Simulation summary

hydroxylated α-cristobalite SiO$_2$(101) with 4.9 single silanols per nm², reaction O-SiHCl2* + O3 → O-SiCl2(OOOH)* (oxidant's insertion; following O-H* + SiHCl3 → O-SiHCl2* + HCl; the grafted Si is bonded to one O of the surface), 1.63 nm² cell; r2SCAN+rVV10; ΔZPE‡ (transition state minus adsorbed state) -0.08 eV; difference in zero-point energy between the transition state and the separated reactants -0.05 eV; ZPE shift of the initial-state adsorption energy (before reaction) 0.03 eV; ZPE contribution to the overall reaction energy, from the separated reactants to the product 0.17 eV
Si$_{0.5}$Ge$_{0.5}$(100):OH,H with OH bonded to each dimer Si and H to each dimer Ge, on alternate sides of the row, reaction O-H* + ZnEt2 → O-ZnEt* + C2H6 (first ligand exchange), 1.22 nm² cell; r2SCAN+rVV10 (remark: one random arrangement of the alloy); ΔZPE‡ (transition state minus adsorbed state) -0.11 eV; difference in zero-point energy between the transition state and the separated reactants -0.06 eV; ZPE shift of the initial-state adsorption energy (before reaction) 0.05 eV; ZPE correction to the reaction energy, separated reactants → separated products 0.06 eV